1. the reaction Ru(hfac)2(CO)2* → Ru(hfac)2(CO)* + CO* on Ru(0001) precovered with 0.6 hfac per nm², 1.59 nm² cell, hfac: hexafluoroacetylacetonate: RPBE//rev-vdW-DF2 (remark: the top lies below the separated reactants or products) coverage-induced shift of the transition-state energy from its clean-surface value, both relative to the gas phase 0.43 eV
2. bare tetragonal SrTiO3(001), SrO-ended, etch step PF3(g) → F (on 3 Sr and 1 Ti) + PF2 (on 1 O and 2 Sr), with the surface's Ti-O, Sr-O and Sr-O parted (PF3 breaking its P-F bond), 1.21 nm² cell: r²SCAN+rVV10 change in zero-point energy from the separated reactants to the product 0.02 eV
3. amorphous Ga-Zn oxide (Ga:Zn = 1:5), 78 O atoms, defect-free, quenched sample 3: DFT (r2SCAN) (remark: not checked against measurements; a learned potential made the glass) mean initial-state ΔEB(O 1s) for the 3 sites with 2 Ga + 1 Zn coordination (zero at the mean of all O sites) 0.16 eV, mean initial-state ΔEB(O 1s) for the 8 sites with 1 Ga + 2 Zn coordination (zero at the mean of all O sites) -0.37 eV, mean initial-state ΔEB(O 1s) for the 28 sites with 1 Ga + 3 Zn coordination (zero at the mean of all O sites) 0.19 eV, mean initial-state O 1s BE shift of the 4 atoms with 3 Zn nearest neighbors (vs. the overall O mean) -0.66 eV, mean initial-state O 1s BE shift of the 30 atoms with 4 Zn nearest neighbors (vs. the overall O mean) -0.05 eV
4. vacancy-compensated Si-doped Zn0.67Mg0.33O in the layered hexagonal phase, kept flat, with 2.08% Si and 2.08% vacancies per cation site, fully relaxed Zn30Mg16SiO48 supercell, one special quasi-random structure: r²SCAN+rVV10 (remark: not checked against measurements) lattice constant a 3.441 angstrom, c-axis lattice parameter 4.313 angstrom